HfO2 (amorphous, initially bare) after 2-for-1 substitution of F for O at 2.5 O sites per square nanometer, reaction O(surface) + 2 HF(g) → 2 F(surface) + H2O(g), A = 1.20 nm² per surface cell; HSE06//r²SCAN+rVV10 (remark: not checked against measurements; a rebuilt layer, which a real surface needn't reach; one patch of a glass that a learned potential made); mean reaction energy between zero coverage and this coverage: -2.26 eV; coverage-averaged reaction energy, 0.8 nm⁻² → this coverage: -1.97 eV
Cl/Al(100) with 3.1 Cl atoms nm⁻² adsorbed on the originally clean surface, reaction HCl(g) → Cl(surface) + 1/2 H2(g), A = 1.27 nm² per surface cell; rev-vdW-DF2//r²SCAN+rVV10 (remark: r2SCAN+rVV10 missed its lab check; a rebuilt layer, which a real surface needn't reach); mean reaction energy between zero coverage and this coverage: -1.35 eV
(101) surface of α-cristobalite SiO2 with 4.9 single silanols per nm², after replacing 0.6 OH per nm² with F, reaction OH(surface) + 1/2 F2(g) → F(surface) + 1/2 O2(g) + 1/2 H2(g), A = 1.63 nm² per surface cell; r²SCAN+rVV10 (remark: not checked against measurements); mean reaction energy between zero coverage and this coverage: -0.68 eV
β-Si3N4(0001) with 6.0 OH and 6.0 NH per nm², after Cl-for-OH exchange at 0.7 per nm², reaction OH(surface) + 1/2 Cl2(g) → Cl(surface) + 1/2 O2(g) + 1/2 H2(g), A = 1.50 nm² per surface cell; rev-vdW-DF2//r²SCAN+rVV10 (remark: not checked against measurements; the starting surface has a lower form); mean reaction energy between zero coverage and this coverage: 1.85 eV
restructured clean β-Ga2O3(010) after O-to-Cl exchange of 2.9 O nm⁻² at 2 Cl per O removed, reaction O(surface) + 2 HCl(g) → 2 Cl(surface) + H2O(g), A = 1.37 nm² per surface cell; HSE06//r²SCAN+rVV10 (remark: not checked against measurements; a rebuilt layer, which a real surface needn't reach); mean reaction energy between zero coverage and this coverage: -2.12 eV; coverage-averaged reaction energy, 0.7 nm⁻² → this coverage: -1.89 eV
S/Cu(110) with 8.4 S atoms nm⁻² adsorbed on the originally clean surface, reaction H2S(g) → S(surface) + H2(g), A = 0.72 nm² per surface cell; rev-vdW-DF2//r²SCAN+rVV10 (remark: r2SCAN+rVV10 missed its lab check; a rebuilt layer, which a real surface needn't reach); mean reaction energy between zero coverage and this coverage: -1.27 eV
Mo(110) with 3.6 × 10¹⁴ F atoms/cm² adsorbed onto its 0.5 ML (2×1) phase of threefold-hollow O, reaction 1/2 F2(g) → F(surface), A = 1.12 nm² per surface cell; r²SCAN+rVV10 (remark: this method missed its lab check); mean reaction energy between zero coverage and this coverage: -4.10 eV
Si(110) with top-site H termination (one H per top Si atom) and 4.8 Br per nm² substituted for H, reaction H(surface) + 1/2 Br2(g) → Br(surface) + 1/2 H2(g), A = 1.25 nm² per surface cell; r²SCAN+rVV10 (remark: this method missed its lab check on metals); mean reaction energy between zero coverage and this coverage: -1.37 eV
InGaZnO4 (amorphous, initially bare) after 2-for-1 substitution of Br for O at 0.9 O sites per square nanometer, reaction O(surface) + Br2(g) → 2 Br(surface) + 1/2 O2(g), A = 1.16 nm² per surface cell; RPBE//r²SCAN+rVV10 (remark: not checked against measurements; one patch of a glass that a learned potential made); mean reaction energy between zero coverage and this coverage: -1.17 eV
originally adsorbate-free Ge(100) with buckled dimer rows in p(2×2) order, with 6.3 HBr nm⁻² added by adsorption, reaction HBr(g) → HBr(surface, split or whole), A = 1.28 nm² per surface cell; RPBE//r²SCAN+rVV10 (remark: r2SCAN+rVV10 missed its lab check on metals; a rebuilt layer, which a real surface needn't reach); mean reaction energy between zero coverage and this coverage: -0.75 eV; coverage-averaged reaction energy, 4.7 nm⁻² → this coverage: -0.08 eV
anatase TiO2(001) bearing 4.7 terminal OH groups per nm², after uptake of 6.2 HCl per nm², reaction HCl(g) → HCl(surface, split or whole), A = 1.28 nm² per surface cell; RPBE//r²SCAN+rVV10 (remark: not checked against measurements); mean reaction energy between zero coverage and this coverage: -0.17 eV; coverage-averaged reaction energy, 4.7 nm⁻² → this coverage: 0.09 eV
initially bare Si0.5Ge0.5(100), with buckled dimers (p(2×2)), after adsorbing 3.3 F per nm², reaction 1/2 F2(g) → F(surface), A = 1.23 nm² per surface cell; (RPA+rSE)@PBEsol//r²SCAN+rVV10 (remark: r2SCAN+rVV10 missed its lab check on metals; one random arrangement of the alloy); mean reaction energy between zero coverage and this coverage: -4.62 eV
AlN(0001) with every outermost Al singly capped (NH2:NH3 = 3:1), following NH2 → Cl ligand exchange at 1.0 nm⁻², reaction NH2(surface) + 1/2 Cl2(g) → Cl(surface) + 1/2 N2(g) + H2(g), A = 1.00 nm² per surface cell; RPBE//r²SCAN+rVV10 (remark: not checked against measurements; the polar slab has an unscreened field); mean reaction energy between zero coverage and this coverage: -1.16 eV
S/Ir(111) with 7.9 S atoms nm⁻² adsorbed on the originally clean surface, reaction S(g) → S(surface), A = 0.76 nm² per surface cell; RPBE//r²SCAN+rVV10 (remark: r2SCAN+rVV10 missed its lab check); mean reaction energy between zero coverage and this coverage: -4.16 eV
rearranged form of amorphous Al2O3 with OH, after adsorbing 7.2 HF per nm², reaction HF(g) → HF(surface, split or whole), 1.11 nm² cell; rev-vdW-DF2//r²SCAN+rVV10 (remark: not checked against measurements; a rebuilt layer, which a real surface needn't reach; one patch of a glass that a learned potential made); mean reaction energy between zero coverage and this coverage: -1.20 eV; coverage-averaged reaction energy, 5.4 nm⁻² → this coverage: -1.13 eV
fluorinated MgO(111) with 13.1 bridging F atoms per nm², in which 3.3 O atoms per nm² are then each replaced by 2 F, reaction O(surface) + F2(g) → 2 F(surface) + 1/2 O2(g), A = 0.92 nm² per surface cell; RPBE//r²SCAN+rVV10 (remark: not checked against measurements; a rebuilt layer, which a real surface needn't reach); mean reaction energy between zero coverage and this coverage: -4.43 eV
initially bare wurtzite ZnO(10-10), after adsorbing 1.5 HCl per nm², reaction HCl(g) → HCl(surface, split or whole), 1.34 nm² cell; (RPA+rSE)@PBEsol//r²SCAN+rVV10 (remark: not checked against measurements); mean reaction energy between zero coverage and this coverage: -2.10 eV
initially bare Pt(111), after adsorbing 5.0 Br per nm², reaction 1/2 Br2(g) → Br(surface), 0.80 nm² cell; rev-vdW-DF2//r²SCAN+rVV10 (remark: r2SCAN+rVV10 missed its lab check; r2SCAN+rVV10's magnetism here may be an artefact); mean reaction energy between zero coverage and this coverage: -1.41 eV; coverage-averaged reaction energy, 3.7 nm⁻² → this coverage: -1.28 eV